Computed values

Q: What does DFT (r2SCAN) give for Rb₃Na₂ZnF₉ (space group P3̄m1)?
A: The spin-wave stiffness coefficient is 286 meV Å² and the micromagnetic exchange constant is 0.99 pJ/m.

Task: estimate the HSE06 + spin-orbit coupling result for Ba₄BiAsO (space group I4mm).
Answer: undoped a-axis Seebeck coefficient at room temperature 16 μV K⁻¹, undoped a-axis Seebeck coefficient at 600 K -5 μV K⁻¹ and c-axis Seebeck coefficient αc (undoped, T = 300 K) -383 μV K⁻¹

Q: What does DFT (r2SCAN) give for Ni₂RuIr (space group Cm)?
A: The electric field gradient (EFG) Vzz at iridium nuclei is -8.56 ×10²¹ V/m² and the electric field gradient asymmetry η at the iridium nucleus is 0.42.

Q: What does r2SCAN + spin-orbit coupling give for FeIr₃ (space group Cmmm)?
A: The E_MAE is 1.1 meV per magnetic atom.

Task: estimate the hybrid DFT (HSE06) result for Ni on Bi's site in Bi2Se3 (space group C2/m) (site 4i at 0.02 0 0.29).
Answer: charge-state transition level (0/-1) referenced to the VBM 0.10 eV and charge-state transition level (0/-1) under the CBM 0.74 eV

Task: estimate the r2SCAN with HSE06 band edges result for the point defect V_{Sb} in ScGeSbO₆ (space group P4₂nm).
Answer: unpaired-electron count n_unp at a net charge of +3 2

Q: What does r2SCAN + spin-orbit coupling give for PaZrMoO₆ (space group P3̄1c)?
A: The magneto-crystalline anisotropy energy density K_MCA is 0.74 MJ/m³ and the E_MAE is 0.55 meV per magnetic atom.

Task: estimate the DFT (r2SCAN) result for VRuRhIr (space group Pmmm).
Answer: Ru quadrupolar coupling magnitude 13.9 MHz, electric field gradient (EFG) Vzz at iridium nuclei -3.32 ×10²¹ V/m² and electric field gradient asymmetry η at the iridium nucleus 0.13

Task: estimate the r2SCAN with HSE06 band edges result for a film of Ti₃Au on Ga₂AsSb(001) (remark: this method failed its lab check).
Answer: electron barrier height 0.10 eV and hole barrier height 0.32 eV

Task: estimate the hybrid DFT (HSE06) result for Sr₂RhZrO₆ (space group Fm3̄m).
Answer: theoretical energy gap 0.39 eV

Q: What does r2SCAN with HSE06 band edges give for the point defect V_{Ta} in lithium metatantalate (LiTaO₃) (space group Pnma) (in the growth regime where the defect forms most readily)?
A: The formation energy with the Fermi level at midgap is 4.45 eV.

Q: What does DFT (r2SCAN) give for Ba₂PdAuAl₆ (space group R3̄m)?
A: The electric field gradient (EFG) Vzz at palladium nuclei is -1.29 ×10²¹ V/m².

Q: What does r2SCAN+rVV10 give for Ca₂PdAl (space group R3m)?
A: The Ca 3d PDOS at EF (states/eV/Ca atom) is 0.40, the Pd 4d PDOS at EF (states/eV/Pd atom) is 0.15 and the Al 3p PDOS at EF (states/eV/Al atom) is 0.86.

Q: What does r2SCAN+rVV10 give for silicon(IV) selenide (SiSe₂) (space group I4̄2d)?
A: The Si RMS displacement per axis at 0 K is 0.049 Å and the Se RMS displacement per axis at 0 K is 0.046 Å.

Q: What does r2SCAN with HSE06 band edges give for interstitial Ba in BaGe4O9 (space group P321)?
A: The unpaired-electron count n_unp at a net charge of +2 is 0.00, the unpaired-electron count n_unp at a net charge of +1 is 1 and the unpaired-electron count n_unp at a net charge of 0 is 0.00.

Q: What does r2SCAN+rVV10 give for Ba₅AuI₅ (space group C2/m)?
A: The average volume per atom is 45.1 Å3/atom.

Task: estimate the DFT (r2SCAN) result for SrCuSi4O10 (space group P4/ncc) (at 300 K).
Answer: phononic part of the thermal conductivity for heat flow along the crystallographic a axis 2.2 W/(m·K), κph ∥ b 2.2 W/(m·K) and κL,c 1.1 W/(m·K)

Q: What does HSE06 + spin-orbit coupling give for holes in rocksalt lutetium(III) nitride?
A: The maximum power factor divided by relaxation time at room temperature is 7.5 ×10¹⁰ W/(m K² s), the maximum power factor divided by relaxation time at 600 K is 26 ×10¹⁰ W/(m K² s) and the maximum power factor divided by relaxation time at 900 K is 55 ×10¹⁰ W/(m K² s).

Task: estimate the DFT (r2SCAN) result for the 193Ir Mössbauer spectrum of Y₃Ir₂PtIn₃ (space group P6̄2m).
Answer: quadrupole splitting ΔEQ of Ir 4.53 mm/s, electric field gradient (EFG) Vzz at iridium nuclei 29.4 ×10²¹ V/m² and electric field gradient asymmetry η at the iridium nucleus 0.00

Task: estimate the DFT (r2SCAN) result for Hf₂Fe₃Pt (space group P6₃/mmc).
Answer: electric field gradient (EFG) Vzz at platinum nuclei 3.81 ×10²¹ V/m² and electric field gradient asymmetry η at the platinum nucleus 0.00

Q: What does r2SCAN + spin-orbit coupling give for holes in ThPSe (space group P4/nmm) (remark: The undoped crystal's own electrons and holes change the coefficient by 10 μV/K or more up to 10²¹ per cm³ at 300 K, up to 10²¹ at 600 K and up to 10²¹ at 900 K, and the second set's often at heavier doping and lower temperature too. Those values hang on the overlap, and on giving electrons and holes the same relaxation time. r2SCAN can close a real gap)?
A: The Seebeck coefficient α for a doping density of 1e+18/cm³ at 600 K is 1 μV K⁻¹, the Seebeck coefficient α for a doping density of 1e+19/cm³ at 600 K is 1 μV K⁻¹, the Seebeck coefficient α for a doping density of 1e+20/cm³ at 600 K is 1 μV K⁻¹ and the Seebeck coefficient α for a doping density of 1e+21/cm³ at 600 K is 3 μV K⁻¹.

Task: estimate the DFT (r2SCAN) result for Sr₂NiIrAl₄ (space group Amm2).
Answer: Ir quadrupolar coupling magnitude 444 MHz and frequency of the uppermost Ir NQR line 225 MHz

Task: estimate the r2SCAN with HSE06 band edges result for the point defect Oᵢ in WSb₂O₆ (space group P1̄) (remark: further charges may be stable).
Answer: charge-state transition level (0/-2) under the CBM 0.40 eV

Task: estimate the DFT (r2SCAN) result for strontium closo-dodecaborate (SrB₁₂H₁₂) (space group P31c) (at a temperature of 300 K).
Answer: thermal-conductivity-weighted median phonon group velocity 2.5 km/s